- clean (-111)-oriented monoclinic HfO2 surface, I atom (in I3Si; bonded to Si, and to Hf of the surface; one of 2 alike) of reacted SiI4 (split into I3Si (on Hf and O) and I (on Hf)), at a coverage of 0.76/nm²: HSE06 ΔSCF on r2SCAN+rVV10 geometries (remark: its lab check passed, but had no case like this; other products may be lower) BE(I 3d5/2) relative to E_vac of the surface prior to adsorption (single-line experimental calibration) 626.00 eV
- In-Ga-Zn oxide (amorphous, 1:3:2 metal atomic ratio), O atom (bonded to 2 In and 2 Ga; 3.02 Å from the defect) at an O vacancy (charge 0; the missing O was bonded to 2 Ga and 1 Zn; nearest metals Ga at 1.5 Å, Ga at 1.5 Å, Zn at 2.0 Å, Ga at 2.9 Å and Zn at 3.5 Å): HSE06 on r2SCAN geometries (remark: such values missed their lab check; a learned potential made the glass) ¹⁷O QCC (C_Q) -3.81 MHz